Calculations on the v(O)-Hf(Si) associate in alpha-quartz silicon dioxide (spin state with total moment 0 μB for defect charge +2 and 1 μB for defect charge +1, metastable form of the defect at charge +2) with DD-r²SCAN (remark: one charge is never the lowest (negative U); one vibration describes it poorly; such barriers missed their lab check, and real ones can be far lower) yield a classical h⁺ capture barrier (CCD curve crossing, q_initial = +1) of 0.11 eV.
Calculations on SiHI₃ on Si-terminated TiSi(210) (b < c < a setting) with rev-vdW-DF2 (remark: this method missed its lab check on binding energies; an adsorbate has partly split; some starts fell apart, so it may be short-lived) yield a ΔG_ads (harmonic approximation, 200 °C, 10 Pa) of -0.97 eV, a ΔG_ads (harmonic approximation, 300 °C, 10 Pa) of -0.71 eV and a ΔG_ads (harmonic approximation, 400 °C, 10 Pa) of -0.45 eV.